Computed values

Co2TaHf2 (space group Immm) by DFT-r2SCAN -> shear modulus 49.4 GPa, Young's modulus 136 GPa, Poisson ratio 0.37, density 13.2 g/cm³, hydrostatic bulk modulus 175 GPa, universal anisotropy index 0.28
Ni7GeAs2 (space group I4/mmm) by DFT-r2SCAN -> shear modulus 69.7 GPa, Young's modulus 186 GPa, Poisson ratio 0.33, density 8.54 g/cm³, hydrostatic bulk modulus 184 GPa, universal anisotropy index 0.96
NpSr2Rb3Se6 (space group C2/m) by r2SCAN+rVV10 -> shear modulus 18.4 GPa, Young's modulus 46.4 GPa, Poisson ratio 0.26, density 4.83 g/cm³, hydrostatic bulk modulus 32.2 GPa, universal anisotropy index 0.72
InLa3Se6 (space group Cmc21) by r2SCAN+rVV10 -> shear modulus 21.5 GPa, Young's modulus 56.6 GPa, Poisson ratio 0.32, density 5.56 g/cm³, hydrostatic bulk modulus 51.5 GPa, universal anisotropy index 0.27
AlYO2S (space group P4mm) by DFT-r2SCAN -> shear modulus 73.0 GPa, Young's modulus 184 GPa, Poisson ratio 0.26, density 4.10 g/cm³, hydrostatic bulk modulus 126 GPa, universal anisotropy index 0.72
selenium monosulfide (space group P212121) by r2SCAN+rVV10 -> shear modulus 8.1 GPa, Young's modulus 20.0 GPa, Poisson ratio 0.24, density 3.52 g/cm³, hydrostatic bulk modulus 12.6 GPa, universal anisotropy index 0.54 [experimental value: SeS (phase not stated): density 3.06 g/cm³ (273 K)]
CaBa2B2S6 (space group C2/m) by DFT-r2SCAN -> shear modulus 18.4 GPa, Young's modulus 48.2 GPa, Poisson ratio 0.31, density 3.30 g/cm³, hydrostatic bulk modulus 40.4 GPa, universal anisotropy index 2.9
Ca2Zn2P3 (space group C2/m) by DFT-r2SCAN -> shear modulus 46.1 GPa, Young's modulus 113 GPa, Poisson ratio 0.23, density 3.64 g/cm³, hydrostatic bulk modulus 68.2 GPa, universal anisotropy index 0.28
Ni6TaTi (space group P-6m2) by DFT-r2SCAN -> shear modulus 98.2 GPa, Young's modulus 258 GPa, Poisson ratio 0.31, density 10.3 g/cm³, hydrostatic bulk modulus 230 GPa, universal anisotropy index 0.39
Sn2BiTe4 (space group Fdd2) by r2SCAN+rVV10 -> shear modulus 15.2 GPa, Young's modulus 40.2 GPa, Poisson ratio 0.32, density 6.60 g/cm³, hydrostatic bulk modulus 37.4 GPa, universal anisotropy index 0.41
yttrium molybdate (space group Pba2) by DFT-r2SCAN -> shear modulus 31.7 GPa, Young's modulus 77.6 GPa, Poisson ratio 0.23, density 3.86 g/cm³, hydrostatic bulk modulus 45.6 GPa, universal anisotropy index 0.15 [experimental value: Y2Mo3O12 (tetragonal, P-421m): density 4.79 g/cm³]
Rh2CoGeO6 (space group R3) by r2SCAN+U -> shear modulus 98.7 GPa, Young's modulus 259 GPa, Poisson ratio 0.31, density 7.04 g/cm³, hydrostatic bulk modulus 226 GPa, universal anisotropy index 0.18
RhBi2 (space group C2/m) by r2SCAN+rVV10 -> shear modulus 13.1 GPa, Young's modulus 36.1 GPa, Poisson ratio 0.38, density 11.5 g/cm³, hydrostatic bulk modulus 46.9 GPa, universal anisotropy index 4.3 [experimental value: RhBi2 (α, P21/c): density 11.94 g/cm³ (X-ray)]
GeSb2Se4 (space group R3m) by r2SCAN+rVV10 -> shear modulus 23.2 GPa, Young's modulus 57.4 GPa, Poisson ratio 0.24, density 5.78 g/cm³, hydrostatic bulk modulus 32.7 GPa, universal anisotropy index 1.7
Ce2ReC2 (space group Pnma) by DFT-r2SCAN -> shear modulus 60.8 GPa, Young's modulus 154 GPa, Poisson ratio 0.26, density 9.37 g/cm³, hydrostatic bulk modulus 108 GPa, universal anisotropy index 0.30
AlMo2V3 (space group P4/mmm) by DFT-r2SCAN -> shear modulus 85.7 GPa, Young's modulus 222 GPa, Poisson ratio 0.29, density 7.11 g/cm³, hydrostatic bulk modulus 176 GPa, universal anisotropy index 0.23
SrCaZnSb2 (space group Cmc21) by r2SCAN+rVV10 -> shear modulus 27.8 GPa, Young's modulus 68.3 GPa, Poisson ratio 0.23, density 4.96 g/cm³, hydrostatic bulk modulus 40.3 GPa, universal anisotropy index 0.60
CrMnCuO4 (space group Imma) by r2SCAN+U -> shear modulus 66.5 GPa, Young's modulus 177 GPa, Poisson ratio 0.33, density 5.40 g/cm³, hydrostatic bulk modulus 176 GPa, universal anisotropy index 0.36
Ba3PbS4O16 (space group Pm) by DFT-r2SCAN -> shear modulus 20.8 GPa, Young's modulus 55.8 GPa, Poisson ratio 0.34, density 4.89 g/cm³, hydrostatic bulk modulus 58.9 GPa, universal anisotropy index 1.1
Al3ZnSc4 (space group R-3m) by DFT-r2SCAN -> shear modulus 48.1 GPa, Young's modulus 121 GPa, Poisson ratio 0.26, density 3.56 g/cm³, hydrostatic bulk modulus 82.2 GPa, universal anisotropy index 4.8
Al3Pd2Y (space group P6/mmm) by DFT-r2SCAN -> shear modulus 72.1 GPa, Young's modulus 181 GPa, Poisson ratio 0.26, density 6.07 g/cm³, hydrostatic bulk modulus 123 GPa, universal anisotropy index 0.05
InTbBa2Se5 (space group Cmc21) by r2SCAN+rVV10 -> shear modulus 23.1 GPa, Young's modulus 58.3 GPa, Poisson ratio 0.26, density 5.85 g/cm³, hydrostatic bulk modulus 39.8 GPa, universal anisotropy index 0.51
Zn4Au4La3 (space group Immm) by DFT-r2SCAN -> shear modulus 17.6 GPa, Young's modulus 49.4 GPa, Poisson ratio 0.40, density 9.90 g/cm³, hydrostatic bulk modulus 78.7 GPa, universal anisotropy index 0.64
BiSnRh2 (space group P-6m2) by DFT-r2SCAN -> shear modulus 52.3 GPa, Young's modulus 139 GPa, Poisson ratio 0.33, density 11.1 g/cm³, hydrostatic bulk modulus 138 GPa, universal anisotropy index 1.3
CuKTe (space group P63/mmc) by r2SCAN+rVV10 -> shear modulus 22.6 GPa, Young's modulus 55.8 GPa, Poisson ratio 0.23, density 4.56 g/cm³, hydrostatic bulk modulus 30.5 GPa, universal anisotropy index 0.95
Ir3Y4Ge (space group Pmm2) by DFT-r2SCAN -> shear modulus 31.2 GPa, Young's modulus 85.1 GPa, Poisson ratio 0.37, density 9.54 g/cm³, hydrostatic bulk modulus 104 GPa, universal anisotropy index 2.3
HfBi2CaO6 (space group R3) by DFT-r2SCAN -> shear modulus 22.2 GPa, Young's modulus 60.3 GPa, Poisson ratio 0.36, density 8.12 g/cm³, hydrostatic bulk modulus 65.9 GPa, universal anisotropy index 5.8
LaIn3 (space group P63/mmc) by DFT-r2SCAN -> shear modulus 29.0 GPa, Young's modulus 74.2 GPa, Poisson ratio 0.28, density 7.40 g/cm³, hydrostatic bulk modulus 55.1 GPa, universal anisotropy index 0.53
Al2Nb3N (space group P4132) by DFT-r2SCAN -> shear modulus 122 GPa, Young's modulus 307 GPa, Poisson ratio 0.25, density 6.61 g/cm³, hydrostatic bulk modulus 208 GPa, universal anisotropy index 0.04 [experimental value: density 6.61 g/cm³ (cubic, X-ray density from lattice parameter)]
ScLa3Te4 (space group Cmmm) by r2SCAN+rVV10 -> shear modulus 24.0 GPa, Young's modulus 63.7 GPa, Poisson ratio 0.33, density 6.38 g/cm³, hydrostatic bulk modulus 61.8 GPa, universal anisotropy index 6.7
IrLaCa2Ba (space group P4/mmm) by DFT-r2SCAN -> shear modulus 17.8 GPa, Young's modulus 45.4 GPa, Poisson ratio 0.27, density 4.84 g/cm³, hydrostatic bulk modulus 32.4 GPa, universal anisotropy index 0.89
TiCu5 (space group F-43m) by DFT-r2SCAN -> shear modulus 68.0 GPa, Young's modulus 179 GPa, Poisson ratio 0.31, density 8.10 g/cm³, hydrostatic bulk modulus 158 GPa, universal anisotropy index 0.11